Simulation summary

We ran HSE06 on K3NaLi4S4 [P-43m] (on the lattice of NaAg3Li4S4) and found that its theoretical band gap E_g is 4.8 eV.
We ran r2SCAN+D3(BJ) on TaNbW2Se8 [P-6m2] (-0.5% uniaxial strain along [11-20]) and found that its theoretical band gap E_g is 0.0 eV.
When Sn2GeSiO8 [Pm] (+1.5% biaxial strain in the (001) plane, other dimensions held) is calculated with PBEsol, the theoretical band gap E_g is 1.1 eV.
When CuSn3O4 [P4mm] (on the lattice of CdSn3O4) is calculated with LDA, the theoretical band gap E_g is 0.0 eV.